First-principles data

Ti6CO2 (P-31m) was studied in r2SCAN, where its lattice constant a equals 5.183 Å, its c equals 4.785 Å, its crystal density equals 4.941 g/cm^3 and its nearest-neighbor distance averaged over all atoms equals 2.096 Å. Within HSE06, NbRh3 (Pm-3m) (-1% biaxial strain in the (111) plane) is found to have a calculated E_g of 0.00 eV. Within vdW-DF2, Li3NaK2Cs2Te4 (Fmm2) is found to have an E_form of -1.15 eV/atom. Co3Ge (I4/mmm) was studied in r²SCAN+rVV10, where its volume per atom equals 11.1 Å³/atom.